We ran PBE on Cu2ZnTiS4 (copper zinc titanium sulfide) (No. 82) (remark: doubtful: it includes the strain energy of another functional's geometry) and found that its energy relative to the I-42m phase is -1.13 meV per atom.

When NaLaZr2O6 (sodium lanthanum zirconium oxide) (No. 44) is calculated with MACE-MPA-0+D3(BJ) (machine-learned potential), the energy relative to the I-42m phase is -20.05 meV per atom.